DFT results

Formula, Space group, Case, Functional, Remark, ⁵⁵Mn Fermi contact parameter [MHz], Axial hyperfine constant b(⁵⁵Mn) (A∥ = A_iso + 2b) [MHz]
rutile tin dioxide, -, "Sn-site Mn, charge 0, spin 3/2, about D2h symmetry, nucleus: Mn with 6 O at 1.94 to 1.96 Å, part of the defect and with the most spin", PBEsol on HSE06 geometries, "transition-metal guests' couplings missed their lab check; the orbital term is left out, and may be large", -119, 5.41
BN, F-43m, "Mn on B's site, charge +2, spin 1, about Td symmetry, nucleus: Mn with 4 N at 1.73 Å, part of the defect and with the most spin", HSE06, "transition-metal guests' couplings missed their lab check; the orbital term is left out, and may be large", -45.4, 0.00
wurtzite gallium nitride, P63mc, "Ga-site Mn adjacent to Ga-site Si, charge 0, spin 5/2, about Cs symmetry, nucleus: Mn with 4 N at 2.07 to 2.13 Å, part of the defect and with the most spin", DD-PBE0 on HSE06 geometries, "transition-metal guests' couplings missed their lab check; the orbital term is left out, and may be large", -103, -1.02